Computed values

| crystal | symmetry | system | theory | remark | result |
|---|---|---|---|---|---|
| InAlBP3 | Imm2 | - | SevenNet-l3i5+D3(BJ) (machine-learned potential) | doubtful: it relaxed to a cell whose proportions differ from the given one's by over 8%; without LO-TO splitting | highest phonon wavenumber at q = 0 (without LO–TO splitting) 687 cm⁻¹ |
| Al3P2Sb | Imm2 | neutral Sb-on-P antisite, 54-atom cell | HSE06 | - | computed maximum gap around the Fermi energy 1.392 eV; computed gap between the highest occupied and lowest unoccupied levels 1.392 eV |